{"compound": "amorphous InGaZnO4", "system": "O atom (bonded to 1 In, 1 Ga and 2 Zn; 3.45 Å from the defect) at an O vacancy (charge +2; the missing O was bonded to 1 In, 1 Ga and 1 Zn; nearest metals In at 2.1 Å, Zn at 2.2 Å, Ga at 2.4 Å, Zn at 2.9 Å and Zn at 3.0 Å)", "method": "LAK on r2SCAN geometries", "remark": "such values missed their lab check; a learned potential made the glass; the sign means little, as η is near 1", "quadrupole coupling C_Q of ¹⁷O [MHz]": -0.95}
{"compound": "CsCl-type RuAl Σ75 (3 -4 0)/(2 -11 10) asymmetric grain boundary (52.2°) decorated with C interstitials", "system": "site ranked 65 of 125 from the most stable by a learned potential, 0.75 solute atoms per nm²", "method": "PBEsol + Landauer transport", "remark": "the same calculation in r2SCAN missed its lab check on pure metals' clean boundaries", "specific resistance added to the clean boundary's [fΩ m²]": 0.085, "specific resistance [fΩ m²]": 1.36, "mean electron reflection probability (incident from the (3 -4 0) grain) [%]": 65.0, "mean electron reflection probability (incident from the (2 -11 10) grain) [%]": 65.1, "Landauer conductance per area [×10¹⁵ S/m²]": 0.4769}
{"compound": "gas-phase reaction GaCl2(NEt2) → GaCl(NEt2) + Cl", "method": "a collision-limit estimate on ωB97M-V//PBE0-D3(BJ)", "remark": "not checked against measurements", "log10 of an upper bound on the high-pressure rate constant in s⁻¹ (200 °C)": -29.3, "log10 of an upper bound on the high-pressure rate constant in s⁻¹ (300 °C)": -21.1, "log10 of an upper bound on the high-pressure rate constant in s⁻¹ (400 °C)": -15.4}
{"compound": "amorphous SiO2 bearing 4.1 silicon-bound CH3 groups per square nanometer", "system": "C atom (in C4H8O; bonded to 2 H and 2 C; one of 2 alike) of reacted butanal (turned into C5H11O (with CH3 from the slab, on Si)), coverage 0.69 per nm²", "method": "r2SCAN+rVV10", "remark": "one small patch, and a learned potential made the glass; other products may be lower", "bond length C-H [Å]": 1.10, "bond length C-C [Å]": 1.52, "height above the adsorbate-free surface's top heavy atom [Å]": 0.2}
{"compound": "yttrium and germanium co-doped monoclinic ZrO2 (P21/c) on 12.5% and 6.25% of cation sites respectively, with 3.12% of O sites vacant for charge compensation", "system": "stress-free, one quasi-random Zr26Y4Ge2O62 cell", "method": "r2SCAN", "mean static permittivity (at fixed strain)": 19.2, "lowest principal static permittivity (at fixed strain)": 16.8, "middle principal static permittivity (at fixed strain)": 19.6, "highest principal static permittivity (at fixed strain)": 21.2}
{"compound": "w-Al0.83Sc0.17N:Y with Y at 8.33% of cation sites", "system": "stress-free, one quasi-random Al36Sc8Y4N48 cell", "method": "LDA", "static permittivity perpendicular to c (at fixed strain)": 9.62, "static permittivity along c (at fixed strain)": 12.73}
{"compound": "oxygen vacancy in amorphous In–Ga–Zn–O (In:Ga:Zn = 2:3:1)", "system": "174-atom sample no. 2", "method": "r2SCAN", "remark": "a learned potential made the glass; not checked against measurements; the RPA puts such levels lower in energy", "transition level below conduction band (+2/0, between each charge's most stable site) [eV]": -0.48}
{"compound": "a-In–Ga–Zn–O with cation ratio In:Ga:Zn = 1:2:1", "system": "O atom (bonded to 3 In and 1 Zn at 2.02 to 2.19 Å), defect-free, quenched sample 4", "method": "HSE06 on r2SCAN geometries", "remark": "such values missed their lab check; a learned potential made the glass", "quadrupole coupling C_Q of ¹⁷O [MHz]": -2.21}
{"compound": "gas-phase dissociation InMe(nPr) → InMe + nPr", "method": "ωB97M-V//ωB97X-D3(BJ)", "remark": "not checked against measurements", "bond dissociation energy at 0 K [eV]": 0.93}
{"compound": "a-Si2N2O", "system": "reaction Si-N + HF → Si-F + H-N of one molecule with one Si-N bond, at one 1.76 Å bond picked for a low product, with the attacked Si bonded to 2 O and 2 N, and the leaving N to 3 Si at angles of 116° and 130° to the bond", "method": "PBE0-D3(BJ) on r2SCAN+rVV10 geometries", "remark": "the same calculation in r2SCAN+rVV10 missed its lab check on reaction energies; a learned potential made the glass; the molecule splits at another bond first; the attacked bond doesn't fully break", "reaction energy (from the free gas and the empty glass, negative if favourable) [eV]": -1.40}
{"compound": "the gas-phase dissociative ionization e⁻ + InMe(NCO) → InMe⁺ + NCO + 2 e⁻", "method": "PBE0-D3(BJ)//ωB97X-D3(BJ)", "remark": "not checked against measurements", "thermochemical threshold energy at 0 K [eV]": 9.94}
{"compound": "gas-phase ZnHBr fragmenting into ZnH and atomic bromine", "method": "r2SCAN-D4//ωB97X-D3(BJ)", "remark": "not checked against measurements", "bond dissociation energy at 0 K [eV]": 4.07}
{"compound": "gas-phase dissociation SiH2(OEt)2 → SiH(OEt)2 + H", "method": "PBE0-D3(BJ)//ωB97X-D3(BJ)", "remark": "not checked against measurements", "bond dissociation energy at 0 K [eV]": 3.82}
{"compound": "elementary step CHNHCHC* + * → CCHNHC* + H* on Ni(111)", "method": "harmonic transition-state theory on r2SCAN+rVV10//rev-vdW-DF2", "remark": "the same calculation in rev-vdW-DF2 missed its lab check on barriers", "log10 of the forward rate constant in s⁻¹ (200 °C)": 9.9, "log10 of the forward rate constant in s⁻¹ (300 °C)": 10.5, "log10 of the forward rate constant in s⁻¹ (400 °C)": 10.9, "log10 of the backward rate constant in s⁻¹ (300 °C, per site at unit coverages)": 7.0}
{"compound": "rhombohedral Al2O3 (alumina)", "space_group": "No. 167", "system": "corundum-type structure, in tension along [0001], other stresses relaxed", "method": "r2SCAN", "remark": "past the first instability in r2SCAN", "shortest Al-O distance (among the unstrained crystal's neighbours, at the highest stress) [Å]": 1.87, "longest Al-O distance (among the unstrained crystal's neighbours, at the highest stress) [Å]": 2.21}
{"compound": "first transition state for Si-N bond breaking in silicon nitride wet etching (cluster model Si(NH2)3-NH2, aqueous, H2O attack assisted by HF)", "system": "3 further explicit waters, etchant at 1 mol/L, associative path; at this point: Si-O forms", "method": "B3LYP-D4/C-PCM", "Si-N distance (bond to the leaving group) [Å]": 1.704, "magnitude of the imaginary frequency [cm-1]": 128, "Si-O distance (forming bond) [Å]": 2.399, "angle between the forming bond and the bond to the leaving group [degrees]": 87}
{"compound": "(OH + H)/Si(100)-(2×1) at one pair per dimer with all OH along the same edge of the row", "system": "reaction O-H* + SiH(NMe2)3 → O-SiH(NMe2)2* + HNMe2 (first ligand exchange), 1.18 nm² cell", "method": "RPBE//r2SCAN+rVV10", "remark": "r2SCAN+rVV10 missed its lab check on barriers", "activation barrier (from the adsorbed state) [eV]": 0.23, "transition-state energy (relative to the separated reactants) [eV]": 0.84, "reverse barrier (from the adsorbed products) [eV]": 1.35, "overall barrier (largest rise from any state to a later one, desorption included) [eV]": 0.84}
{"compound": "Pt in place of one Ru atom 4.6 Å below the Ru(10-10) surface", "method": "BEEF-vdW on rescaled rev-vdW-DF2 geometries", "remark": "the same calculation in rev-vdW-DF2 missed its lab check on pure metals", "substitution energy (Pt taken from solid Pt, Ru returned to solid Ru) [eV]": -0.02}
{"compound": "lone Nb atom on substrate-free pristine single-layer graphene", "system": "at the transition state for passing through", "method": "r2SCAN+rVV10", "remark": "the spin state depends on the k-mesh", "Hirshfeld moment of Nb [μB]": 0.91, "net spin moment [μB]": 2.95}
{"compound": "Zn-Ta co-doped wurtzite AlN with 16.7% Zn and 8.33% Ta on the cation sites", "system": "stress-free, one quasi-random Al36Zn8Ta4N48 cell, uniform polarization reversal through the layered hexagonal structure", "method": "r2SCAN", "remark": "not checked against measurements", "switching barrier [meV per formula unit]": 214.4, "energy of the reversed state relative to the start, with the dopants left in place [meV per formula unit]": 2.5, "spontaneous polarization (half the charge switched along c) [μC/cm²]": 130.8}
{"compound": "Ni(cyclo[C(CHCH3)CHCHCHCH])(EtCp) adsorbed on Ni-terminated δ-Ni2Si(100) (axes b < a < c)", "method": "rev-vdW-DF2", "remark": "this method missed its lab check", "formation energy (against Ni(s), CH4(g) and H2(g)) [eV]": 10.89}
{"compound": "monoclinic hafnium oxide", "space_group": "No. 14", "system": "H at an interstitial site (H_i), net spin 1 μB at charge 0 and 0 μB at charge -1", "method": "HSE06", "remark": "one charge is never the lowest (negative U)", "transition level above valence band (0/-1) [eV]": 2.68, "transition level below conduction band (0/-1) [eV]": 3.04}
{"compound": "W (110), bare", "system": "reaction HfCl4 → HfCl3* + Cl* at a full inhibitor layer of 1,2,4-triazole (bound by triazole → C2H3N3*; 2.7 per nm²), 1.48 nm² cell", "method": "r2SCAN+rVV10", "Bader charge of the reacting W atom at the transition state [e]": 0.38, "Bader charge of the reacting Hf atom at the transition state [e]": 2.40, "Bader charge of the reacting Cl atom at the transition state [e]": -0.67}
{"compound": "the transition state of the gas-phase addition WO2Cl2 + H2O → WO(OH)2Cl2", "system": "singlet path", "method": "ωB97X-D3(BJ)", "magnitude of the imaginary frequency [cm-1]": 1544, "total Hirshfeld charge on the first reactant's atoms [e]": -0.06}